DFT results

[HSE06] α-Al2O3 (R-3c), C on Al's site, charge 0, spin 1/2, about C3 symmetry, nucleus: Al with 6 O at 1.83 to 1.97 Å, 2.95 Å from the atom with the most spin, mean of 3 alike: aluminum-27 nuclear quadrupole coupling eQV_zz/h = 5.59 MHz, asymmetry parameter of the electric-field-gradient (EFG) tensor = 0.46, spin-up minus spin-down electron count in the atom's Voronoi cell = 0.003 electrons, s-orbital spin population in the atom's PAW sphere = 0.001 electrons, PAW-sphere p spin population of the atom = 0.001 electrons, d-orbital spin population in the atom's PAW sphere = 0.001 electrons
[HSE06] AlN (aluminum nitride), carbon–vacancy defect pair (C(N)–Va(N)), charge +1, spin 1/2, about Cs symmetry, nucleus: Al with 2 N at 1.84 Å and 1 C at 1.85 Å, 3.47 Å from the atom with the most spin: aluminum-27 nuclear quadrupole coupling eQV_zz/h = 28.2 MHz, asymmetry parameter of the electric-field-gradient (EFG) tensor = 0.37, spin-up minus spin-down electron count in the atom's Voronoi cell = 0.057 electrons, s-orbital spin population in the atom's PAW sphere = -0.002 electrons, PAW-sphere p spin population of the atom = 0.004 electrons, d-orbital spin population in the atom's PAW sphere = 0.005 electrons